DFT results

With r2SCAN, we obtain for an In atom (neighbours O at 2.06, 2.13, 2.13, 2.24 and 2.33 Å; nearest metal In at 3.22 Å; 2.09 Å from the defect) at an O vacancy (charge +1; the missing O was bonded to 2 In, 1 Ga and 1 Zn; nearest metals In at 1.8 Å, In at 2.1 Å, Ga at 2.1 Å, Zn at 2.7 Å and In at 3.1 Å) in amorphous InGaZnO4 (remark: a learned potential made the glass) an integrated s spin density within the atom's PAW sphere of 0.041 electrons, a p component of the local spin magnetization in the PAW sphere of 0.029 electrons and a l = 2 spin population in the atom's PAW augmentation sphere of 0.011 electrons.
With r2SCAN+rVV10, we obtain for the etch step (*O)3SiF + CH3F(g) → (*O)2SiF2 + *OCH3 (CH3F breaking the Si-O back bond) on fluorine-covered α-cristobalite SiO<sub>2</sub>(101) at 4.9 F atoms/nm² (1.63 nm² supercell) a Δμ<sub>⊥</sub> per cell (initial surface → adsorbed products, outward positive) of 0.25 e Å.